PbSn2S3 (P-3m1), (11-20) surface, 4.1 Å film
functional: DFT (LDA)
electron affinity χ: 3.7 eV

YbBr2 (Pnnm), (010) surface, 6.8 Å film
functional: DFT-r2SCAN
remark: 4f levels left out
electron affinity χ: 2.5 eV

half-Heusler RhThSb, (110) facet, d_slab = 9.4 Å
functional: HSEsol
electron affinity χ: 3.1 eV

β-CrRbCl3, (100) facet, d_slab = 6.0 Å
functional: AM05
remark: not the ground state
electron affinity χ: 3.0 eV

GaIn2PSb2 (P3m1, No. 156), (11-20) facet, d_slab = 6.5 Å
functional: DFT-PBEsol
electron affinity χ: 4.6 eV

ordered In0.25Ga0.75Se (Cm, No. 8), 2D form, 2 ML
functional: HSE06+D3
remark: doubtful
electron affinity χ: 3.9 eV

ZnAcPO (P4/nmm, No. 129), (100) facet, d_slab = 18.3 Å
functional: r2SCAN+D3(BJ)
electron affinity χ: 2.6 eV

Cd2PbSeTe2 (Cm, No. 8), (010) facet, d_slab = 11.3 Å
functional: DFT-r2SCAN
electron affinity χ: 3.5 eV

CaBaLi2P2 (P-3m1, No. 164), (11-20) facet, d_slab = 4.4 Å
functional: sX-LDA
electron affinity χ: 2.5 eV

ordered GaP0.5Sb0.5 (I-42d, No. 122), (110) facet, d_slab = 16.3 Å
functional: DFT (LDA)
electron affinity χ: 4.3 eV

CsClF2 (C2/m), (100) surface, 12.5 Å film
functional: DFT-r2SCAN
electron affinity χ: 3.0 eV

MnCs2F2Cl4 (I4/mmm, No. 139), (100) facet, d_slab = 13.8 Å
functional: DFT-HSE06
electron affinity χ: 5.5 eV

PdCaSeO6 (P312, No. 149), (11-20) facet, d_slab = 10.0 Å
functional: DFT-PBEsol
electron affinity χ: 5.9 eV

GaSrSb (Pnma, No. 62), (010) facet, d_slab = 9.7 Å
functional: DFT-r2SCAN
electron affinity χ: 3.5 eV

CoAsO4 (Imma, No. 74), (110) facet, d_slab = 10.0 Å
functional: DFT-r2SCAN
electron affinity χ: 5.0 eV

aragonite CaCO3 (Pnma), (001) surface, 4.0 Å film
functional: r2SCAN+D3(BJ)
electron affinity χ: 1.0 eV

LiBr, (11-20) film, about 8 Å thick, with I for the outermost Br
functional: DFT-PBEsol
electron affinity χ: 2.2 eV

RbCaSb, (100) film, about 11 Å thick
functional: DFT-r2SCAN
electron affinity χ: 1.9 eV

MnMg2Se3 (Imm2, No. 44), (100) facet, d_slab = 8.4 Å
functional: optPBE-vdW
remark: not the ground state
electron affinity χ: 4.3 eV

Al2PSb (R3m), (11-20) surface, 10.3 Å film
functional: DFT (LDA)
electron affinity χ: 4.7 eV

Ga2InAsSb2 (Imm2, No. 44), (010) facet, d_slab = 12.9 Å
functional: DFT-PBEsol
electron affinity χ: 4.1 eV

NbTiO4 (I4_1md, No. 109), (110) facet, d_slab = 9.4 Å
functional: DFT-HSE06
electron affinity χ: 4.2 eV

Sn2BaO3 (Imma, No. 74), (100) facet, d_slab = 9.2 Å
functional: DFT-r2SCAN
electron affinity χ: 3.2 eV

In2SbBi (I-42d, No. 122), (110) facet, d_slab = 4.7 Å
functional: HLE16
electron affinity χ: 4.3 eV

Ga2HgSe2 (C2/m, No. 12), (010) facet, d_slab = 7.5 Å
functional: DFT-HSE06
electron affinity χ: 3.7 eV

B4PAsSb2 (R3m), (11-20) surface, 8.7 Å film
functional: DFT-PBEsol
electron affinity χ: 4.8 eV

MgHg4Te5 (R3m), (010) surface, 4.6 Å film
functional: DFT-r2SCAN
electron affinity χ: 3.6 eV

InGa4AlSb6 (Cm), (010) surface, 13.1 Å film
functional: DFT-PBEsol
electron affinity χ: 4.0 eV

ZnNaAsO4 (I-4, No. 82), (100) facet, d_slab = 12.8 Å
functional: DFT-r2SCAN
electron affinity χ: 4.0 eV

ZrAg2Cl6 (R-3, No. 148), (0001) facet, d_slab = 11.7 Å
functional: DFT-HSE06
electron affinity χ: 4.1 eV

ZnBr2 (I-42d), (110) surface, 8.2 Å film
functional: DFT (LDA)
electron affinity χ: 4.0 eV

WHfMn2O8 (Cmmm, No. 65), (010) facet, d_slab = 3.5 Å
functional: r2SCAN+rVV10
remark: not the ground state
electron affinity χ: 6.0 eV